Compound & System & Method & Remark & Core-level Ga 2p3/2 binding-energy shift (relative to the substrate's own line) [eV] \\
\hline
InGaZnO$_{4}$ (amorphous, bare surface) & surface Ga atom (bonded to 4 O, and to N of the adsorbate; 2.0 Å below the adsorbate-free surface's top heavy atom) beside intact adsorbed In(NMe2)3, coverage 0.86 per nm² & HSE06 ΔSCF on r2SCAN+rVV10 geometries & its lab check passed, but had no case like this; one small patch, and a learned potential made the glass & 0.17 \\